Computed values

optB88-vdW predicts that the (101) face of tetragonal Mg4Pt5Cu (P4/mmm, No. 123) (11.6 Å film) (remark: doubtful: it includes the strain energy of another functional's geometry) has a surface formation energy of 1.96 J/m^2.
r²SCAN gives the (100) face of orthorhombic CsHO (Pnma, No. 62) (11.0 Å film) a surface formation energy of 0.25 J/m^2.
r²SCAN+SOC predicts that the (11-20) face of rhombohedral Ti2Ru3Sb2 (R3m, No. 160) (8.7 Å film) (remark: doubtful: it includes the strain energy of another functional's geometry) has a surface formation energy of 1.80 J/m^2.
r²SCAN gives the (010) face of orthorhombic LiVF4 (Cmmm, No. 65) (10.0 Å film) a surface formation energy of 0.19 J/m^2.
TM gives the (100) face of monoclinic YAu3Ga2 (C2/m, No. 12) (22.9 Å film) (remark: doubtful: it includes the strain energy of another functional's geometry) a surface formation energy of 1.35 J/m^2.
r²SCAN+rVV10 predicts that the (111) face of cubic titanium trialuminide (6.8 Å film) (remark: doubtful: it includes the strain energy of another functional's geometry) has a surface formation energy of 1.36 J/m^2.
r²SCAN+rVV10 gives the (100) face of monoclinic SrV3O8 (C2/m, No. 12) (12.9 Å film) (remark: doubtful: it includes the strain energy of another functional's geometry) a surface formation energy of 1.24 J/m^2.
DFT-LDA gives the (110) surface of MgPdAuZn (F-43m) (13.3 Å film) (remark: doubtful: it includes the strain energy of another functional's geometry) a surface formation energy of 1.26 J/m^2.